DFT results

crystal; case; functional; remark; O(film)–Ir(electrode) contacts per unit interface area [per nm²]; minimum distance between O in the film and Ir in the electrode [angstrom]; mean separation of film O and electrode Ir atoms in contact across the interface [angstrom]; Hf(film)–O(electrode) contacts per unit interface area [per nm²]; minimum distance between Hf in the film and O in the electrode [angstrom]; mean separation of film Hf and electrode O atoms in contact across the interface [angstrom]
a shorted capacitor of polar (Pca21) Hf0.5Zr0.5O2 (001) between O-ended IrO2(100) electrodes; 6 cation planes thick, ordered alloy, rutile IrO2 strained to fit the film, abrupt single-domain model, polarization counted from cubic fluorite, polarity named as it started, at the interface that the polarization points toward; r2SCAN+rVV10; "not checked against measurements; the film distorted out of its phase; the film reconstructed here"; 7.6; 1.89; 2.00; 5.0; 2.05; 2.16